Compound  Symmetry  System  Functional  Remark  Minimum stable charge state [e]
zinc-blende SZn  -  Fe_i defect  r²SCAN with HSE06 band edges  a lower state may be missing; a further charge may be stable  0.00
ordered inverse spinel O4SnZn2  P4122  Co_i defect  r²SCAN with HSE06 band edges  a lower state may be missing; a further charge may be stable  0.00
cubic La2O3  -  Hf_La defect, substitutional site 8a, coordination number 6 with O ligands, mean bond length at the site 2.45 Å  r²SCAN with HSE06 band edges  a further charge may be stable; this method missed its lab check  0.00
ordered Hf0.5Zr0.5O2  Cmmm  Mn_i defect  HSE  a lower state may be missing; a charge may not be stable; a further charge may be stable; this method missed its lab check  -3